DFT results

Calculations on PtTeCl2 (P-1, no. 2) with a photodiode's simulation (drift-diffusion, with HSE06's gap and carriers and r²SCAN+rVV10's spectrum) (remark: for evenly absorbed light, since the calculation absorbs none) yield a PD bandwidth of 1.84 GHz and a saturation current density J_sat of 1145.1 A/cm².

With a photodiode's simulation (drift-diffusion, with HSE06's gap and carriers and r²SCAN+rVV10's spectrum), we obtain for Ag2MgGeTe4 (I-42m) (wavelength: 780, thickness: 2000, diameter: 20, bias: 3, gap: HSE06, bands: hse06) a PD bandwidth of 18.68 GHz, a quantum efficiency at a wavelength of 780 nm of 100 %, a bandwidth-efficiency product of 18.68 GHz and a saturation current density J_sat of 1023.5 A/cm².

Calculations on NaInS2 (R-3m, no. 166) with a photodiode's simulation (drift-diffusion, with HSE06's gap and AMSET on r²SCAN's bands) yield a PD bandwidth of 1.71 GHz, a bandwidth-efficiency product of 1.48 GHz, a saturation current density J_sat of 373.0 A/cm² and a quantum efficiency at a wavelength of 355 nm of 86 %.

With a photodiode's simulation (drift-diffusion, with HSE06's gap and AMSET on r²SCAN's bands), we obtain for CsNbCl6 (C2/c, no. 15) a PD bandwidth of 0.04 GHz, a bandwidth-efficiency product of 0.04 GHz, a saturation current density J_sat of 2.7 A/cm² and a quantum efficiency at a wavelength of 355 nm of 100 %.

Calculations on MgCdGe2P4 (I-4) (wavelength: 213, thickness: 1200, diameter: 40, bias: 3, gap: HSE06, bands: hse06) with a photodiode's simulation (drift-diffusion, with HSE06's gap and carriers and r²SCAN's spectrum) yield a PD bandwidth of 20.31 GHz, a quantum efficiency at a wavelength of 213 nm of 100 %, a bandwidth-efficiency product of 20.31 GHz and a saturation current density J_sat of 2211.9 A/cm².

With a photodiode's simulation (drift-diffusion, with HSE06's gap and AMSET on r²SCAN's bands), we obtain for K3Cu3Nb2Se8 (C2/c, no. 15) a PD bandwidth of 0.21 GHz, a bandwidth-efficiency product of 0.21 GHz, a saturation current density J_sat of 11.9 A/cm² and a quantum efficiency at a wavelength of 355 nm of 100 %.

With a photodiode's simulation (drift-diffusion, with HSE06's gap and AMSET on r²SCAN's bands), we obtain for Ba5In4Te4S7 (Imm2, no. 44) a PD bandwidth of 3.04 GHz, a bandwidth-efficiency product of 3.04 GHz, a saturation current density J_sat of 160.2 A/cm² and a quantum efficiency at a wavelength of 355 nm of 100 %.

With a photodiode's simulation (drift-diffusion, with HSE06's gap and carriers and r²SCAN+rVV10's spectrum), we obtain for Ba5Bi2O2 (Cc) (wavelength: 850, thickness: 1500, diameter: 30, bias: 3, gap: HSE06, bands: hse06) a PD bandwidth of 4.20 GHz, a quantum efficiency at a wavelength of 850 nm of 100 %, a bandwidth-efficiency product of 4.20 GHz and a saturation current density J_sat of 432.8 A/cm².

With a photodiode's simulation (drift-diffusion, with HSE06's gap and carriers and r²SCAN's spectrum), we obtain for PbHfS3 (Pnma, no. 62) (wavelength: 355, thickness: 2000, diameter: 80, bias: 5, gap: HSE06, bands: hse06) a PD bandwidth of 1.40 GHz, a quantum efficiency at a wavelength of 355 nm of 100 %, a bandwidth-efficiency product of 1.40 GHz and a saturation current density J_sat of 179.8 A/cm².

With a photodiode's simulation (drift-diffusion, with HSE06's gap and carriers and r²SCAN's spectrum), we obtain for In6S7 (P21/m, no. 11) a PD bandwidth of 1.90 GHz, a bandwidth-efficiency product of 1.69 GHz, a saturation current density J_sat of 663.0 A/cm² and a quantum efficiency at a wavelength of 850 nm of 89 %.

Calculations on Ba3Al2P4 (C2/c, no. 15) (wavelength: 355, thickness: 2000, diameter: 50, bias: 3, gap: HSE06, bands: semilocal) with a photodiode's simulation (drift-diffusion, with HSE06's gap and AMSET on r²SCAN's bands) yield a PD bandwidth of 1.33 GHz, a quantum efficiency at a wavelength of 355 nm of 100 %, a bandwidth-efficiency product of 1.33 GHz and a saturation current density J_sat of 96.3 A/cm².

Calculations on Li8SiO6 (P63cm, no. 185) with a photodiode's simulation (drift-diffusion, with HSE06's gap and AMSET on r²SCAN's bands) (remark: for evenly absorbed light, since the calculation absorbs none) yield a PD bandwidth of 0.33 GHz and a saturation current density J_sat of 57.9 A/cm².

Calculations on Ba2MgTe3 (Pnma, no. 62) with a photodiode's simulation (drift-diffusion, with HSE06's gap and AMSET on r²SCAN's bands) yield a PD bandwidth of 1.72 GHz, a bandwidth-efficiency product of 1.72 GHz, a saturation current density J_sat of 120.4 A/cm² and a quantum efficiency at a wavelength of 248 nm of 100 %.

With a photodiode's simulation (drift-diffusion, with HSE06's gap and AMSET on r²SCAN's bands), we obtain for Sr2SnO4 (P42/ncm, no. 138) a PD bandwidth of 3.90 GHz, a bandwidth-efficiency product of 3.90 GHz, a saturation current density J_sat of 372.0 A/cm² and a quantum efficiency at a wavelength of 193 nm of 100 %.

Calculations on SiSe2 (P21/c, no. 14) (wavelength: 280, thickness: 2000, diameter: 50, bias: 3, gap: HSE06, bands: semilocal) with a photodiode's simulation (drift-diffusion, with HSE06's gap and AMSET on r²SCAN's bands) yield a PD bandwidth of 2.75 GHz, a quantum efficiency at a wavelength of 280 nm of 100 %, a bandwidth-efficiency product of 2.75 GHz and a saturation current density J_sat of 99.8 A/cm².

Calculations on Sb2Se3 (Pnma, no. 62) with a photodiode's simulation (drift-diffusion, with HSE06's gap and AMSET on r²SCAN's bands) yield a PD bandwidth of 1.19 GHz, a bandwidth-efficiency product of 1.19 GHz, a saturation current density J_sat of 338.3 A/cm² and a quantum efficiency at a wavelength of 670 nm of 100 %.